Simulation summary

| Compound | System | Functional | Remark | Result |
|---|---|---|---|---|
| single oxygen vacancy flanked by 2 N that substitute for 2 O, near the interface of amorphous SiO₂ on amorphous InGaZnO₄ | 1.3 Å deep in a-InGaZnO₄, measured from interface 1 | hybrid DFT (HSE06) | one site in one model; this method missed its lab check | isotropic 14N hyperfine splitting constant of the atom bearing the most spin density, in the +1 charge state 28.1 MHz |
| V_O + N near the interface of a-Al₂O₃ on bixbyite In₂O₃(001) | in bixbyite In₂O₃, 2.4 Å from interface 1 | hybrid DFT (HSE06) | one site in one model; this method missed its lab check | isotropic 14N hyperfine splitting constant of the atom bearing the most spin density, in the +2 charge state 32.4 MHz |